DFT results

DFT (r2SCAN) run on Cs2NpW3O12 in #166 finished: nearest neighbours (W–O) = 1.89 Å, nearest neighbours (Np–O) = 2.21 Å, nearest neighbours (Cs–O) = 3.29 Å
DFT (r2SCAN) run on LaSc3 in #44 finished: magnetisation = 0.066 T, spin polarisation at Fermi level = 20 %
r2SCAN+rVV10 run on BaAuAs2 in #63 finished: electrons per atom (filled shells, Ba 5p) = 6.0, band centre from the Fermi level (filled shells, Ba 5p) = -13.60 eV, electrons per atom (filled shells, Au 5d) = 9.6, band centre from the Fermi level (filled shells, Au 5d) = -5.06 eV, electrons per atom (filled shells, As 4s) = 1.8, band centre from the Fermi level (filled shells, As 4s) = -10.84 eV
DFT (r2SCAN) run on Gd3Ga2 in #140 finished: net magnetic moment = 0.0 μB/atom
r2SCAN+U run on RaU(PO4)2 in #15 finished: other spins edge below the valence band top = 1.62 eV, other spins edge above the conduction band bottom = 1.03 eV
r2SCAN+rVV10 run on Tl5SbSe6 in #12 finished: colour CIELAB (L*) = 75, colour CIELAB (a*) = -1, colour CIELAB (b*) = -2, colour CIELAB (C*) = 2
r2SCAN+U run on Li2CoGaF8 in Cmmm finished: nearest neighbours (Co–F) = 1.82 Å, nearest neighbours (Ga–F) = 1.84 Å, nearest neighbours (Li–F) = 1.96 Å
r2SCAN+rVV10 run on Ba2AgAs in R-3m finished: calculated band gap = 0.8 eV
DFT (r2SCAN) run on Pt2Au2Zn3 in #12 finished: mean Bader basin volume (Pt) = 19.9 Å³, mean Bader basin volume (Au) = 19.6 Å³, mean Bader basin volume (Zn) = 11.2 Å³
DFT (r2SCAN) run on TaCo3In2 in P4/mmm finished: quadrupole coupling size (In) = 87.1 MHz, highest NQR line (In) = 14.5 MHz
r2SCAN+U run on CaAc2NpO6 in #14 finished: nearest neighbours (Np–O) = 2.23 Å, nearest neighbours (Ca–O) = 2.34 Å, nearest neighbours (Ac–O) = 2.47 Å
r2SCAN+U run on KUPuBr6 in #163 finished: magnetisation = 0.29 T
DFT (r2SCAN) run on Y2Mg3Au2 in #12 finished: elastic constant (C11) = 103 GPa, elastic constant (C12) = 60.2 GPa, elastic constant (C13) = 47.9 GPa, elastic constant (C22) = 102 GPa, elastic constant (C23) = 50.1 GPa, elastic constant (C33) = 91.9 GPa
DFT (r2SCAN) run on Sr2Pd4ZnIn3 in #115 finished: plasma frequency = 4.66 eV, rms Fermi velocity = 6.37 ×10⁵ m/s, resistivity times mean free path = 15.2 ×10⁻¹⁶ Ω m², lowest plasma frequency = 3.27 eV, highest plasma frequency = 5.21 eV, resistivity times mean free path along best axis = 12.2 ×10⁻¹⁶ Ω m²
DFT (r2SCAN) run on EuPd2Sn2 in #129 finished: nearest neighbours (Pd–Sn) = 2.63 Å, nearest neighbours (Eu–Sn) = 3.50 Å
r2SCAN with spin–orbit coupling run on SrSi(PO4)2 in C2/m finished: r2SCAN gap with the coupling = 6.33 eV
DFT (r2SCAN) run on Ca4AuN2 in #63 finished: permittivity at 633 nm (ε1) = 6.5, permittivity at 633 nm (ε2) = 6.2
DFT (r2SCAN) run on Ba4Cr2TaS9 in #150 finished: magnetisation = 0.15 T
DFT (r2SCAN) run on LaPd3Pt2 in #191 finished: quadrupole coupling size (Pd) = 82.7 MHz, highest NQR line (Pd) = 23.0 MHz
DFT (r2SCAN) run on MnPt5Ag2 in #139 finished: states at the Fermi level per eV per atom of its element (Mn 3d) = 0.21, states at the Fermi level per eV per atom of its element (Pt 5d) = 0.71, states at the Fermi level per eV per atom of its element (Ag 4d) = 0.092
r2SCAN+U run on LiV6O13 in C2/m finished: formation energy = -2.4 eV/atom
r2SCAN shifted to the HSE06 gap run on K2F3 in #74 finished: refractive index at long wavelengths = 1.41, electronic permittivity = 2.00, refractive index at 589 nm = 1.44, birefringence at long wavelengths = 0.214, birefringence at 589 nm = 0.254, Abbe number = 22
DFT (r2SCAN) run on LaAu2Sn in #194 finished: interband ε2 (3 eV) = 13, interband ε2 (5 eV) = 6.9
DFT (r2SCAN) run on Pd8GeBi2 in #71 finished: permittivity at 633 nm (ε1) = -5.6, permittivity at 633 nm (ε2) = 17
DFT (r2SCAN) run on double perovskite La2MgZrO6 finished: r2SCAN gap without the coupling = 4.79 eV
r2SCAN shifted to the HSE06 gap run on α-cesium hydrogen difluoride in #140 finished: onset of direct absorption at 1 per μm = 8.96 eV, calculated onset above band gap = 0.34 eV, onset of direct absorption at 10 per μm = 10.20 eV, direct absorption at 589 nm = 0.00 per μm, efficiency of an ideal solar cell 0.5 μm thick by direct absorption = 0.0 %
r2SCAN+U run on CmTiO3 in #62 finished: mean Bader charge (Cm) = 2.08 e, mean Bader charge (Ti) = 2.05 e, mean Bader charge (O) = -1.37 e
DFT (r2SCAN) run on CaPtInGa in Cmc21 finished: states at the Fermi level per eV per atom of its element (Ca 3d) = 0.31, states at the Fermi level per eV per atom of its element (Pt 5d) = 0.20, states at the Fermi level per eV per atom of its element (In 5s) = 0.052, states at the Fermi level per eV per atom of its element (In 5p) = 0.42, states at the Fermi level per eV per atom of its element (Ga 4s) = 0.063, states at the Fermi level per eV per atom of its element (Ga 4p) = 0.42
DFT (r2SCAN) run on Ca2MgPtO6 in #14 finished: field gradient Vzz (Ca) = -2.15 ×10²¹ V/m², field gradient's asymmetry (Ca) = 0.23, quadrupole coupling size (Ca) = 2.12 MHz, highest NQR line (Ca) = 0.453 MHz, field gradient Vzz (Mg) = -0.36 ×10²¹ V/m², field gradient's asymmetry (Mg) = 0.54
DFT (r2SCAN) run on MgZr2Cu2 in #127 finished: colour CIELAB (L*) = 78, colour CIELAB (a*) = 2, colour CIELAB (b*) = 1, colour CIELAB (C*) = 2
DFT (r2SCAN) run on Nb3Co8Al in #156 finished: field gradient Vzz (Al) = 0.05 ×10²¹ V/m², field gradient's asymmetry (Al) = 0.00, quadrupole coupling size (Al) = 0.174 MHz, highest NQR line (Al) = 0.052 MHz
r2SCAN+rVV10 run on Cs2In6Ge3Te14 in P-3m1 finished: mean electron effective mass = 0.31 m_e